Calculated properties

| Compound | System | Method | Remark | Result |
|---|---|---|---|---|
| gaseous Mo(CO) | name: carbonylmolybdenum | ωB97X-D3(BJ) | - | Hirshfeld charge on the Mo atom 0.24 e; Hirshfeld charge on the carbonyl ligand -0.24 e; Hirshfeld spin population on the Mo atom 3.95; Hirshfeld spin population on the carbonyl ligand 0.05 |
| gaseous Mo(OMe)3 | name: trimethoxomolybdenum | ωB97X-D3(BJ) | - | Hirshfeld charge on the Mo atom 0.69 e; Hirshfeld charge on each methoxo ligand -0.23 e; Hirshfeld spin population on the Mo atom 2.66; Hirshfeld spin population on each methoxo ligand 0.11 |
| gaseous Mo(OAc)2⁺ | quartet, cation of: bis(acetato)molybdenum | ωB97X-D3(BJ) | - | Hirshfeld charge on the Mo atom 0.95 e; Hirshfeld charge on each acetato ligand 0.02 e; Hirshfeld spin population on the Mo atom 2.73; Hirshfeld spin population on each acetato ligand 0.14 |
| gaseous MoCl2(CO)3 | name: tricarbonyldichloromolybdenum | ωB97X-D3(BJ) | a ground state's spin is unsure | Hirshfeld charge on the Mo atom 0.46 e; least positive Hirshfeld charge on one Cl atom -0.23 e; most positive Hirshfeld charge on one Cl atom -0.20 e; least positive Hirshfeld charge on one carbonyl ligand -0.01 e; most positive Hirshfeld charge on one carbonyl ligand 0.00 e |
| gaseous MoCpF2⁺ | triplet, cation of: (cyclopentadienyl)difluoromolybdenum | ωB97X-D3(BJ) | a ground state's spin is unsure | Hirshfeld charge on the Mo atom 0.93 e; Hirshfeld charge on the cyclopentadienyl ligand 0.47 e; Hirshfeld charge on each F atom -0.20 e; Hirshfeld spin population on the Mo atom 1.72; Hirshfeld spin population on the cyclopentadienyl ligand 0.10; Hirshfeld spin population on each F atom 0.09 |
| gaseous MoBr2(CO)2⁺ | doublet, cation of: dibromodicarbonylmolybdenum | ωB97X-D3(BJ) | - | Hirshfeld charge on the Mo atom 0.58 e; Hirshfeld charge on each Br atom 0.05 e; least positive Hirshfeld charge on one carbonyl ligand 0.15 e; most positive Hirshfeld charge on one carbonyl ligand 0.17 e; Hirshfeld spin population on the Mo atom 0.69; Hirshfeld spin population on each Br atom 0.12 |
| gaseous Mo(dmae)⁺ | quintet, cation of: (2-dimethylaminoethoxo)molybdenum | ωB97X-D3(BJ) | - | Hirshfeld charge on the Mo atom 0.74 e; Hirshfeld charge on the 2-dimethylaminoethoxo ligand 0.26 e; Hirshfeld spin population on the Mo atom 3.69; Hirshfeld spin population on the 2-dimethylaminoethoxo ligand 0.31 |
| gaseous Mo(NCMe) | name: (acetonitrile)molybdenum | ωB97X-D3(BJ) | - | Hirshfeld charge on the Mo atom 0.34 e; Hirshfeld charge on the acetonitrile ligand -0.35 e; Hirshfeld spin population on the Mo atom 3.92; Hirshfeld spin population on the acetonitrile ligand 0.08 |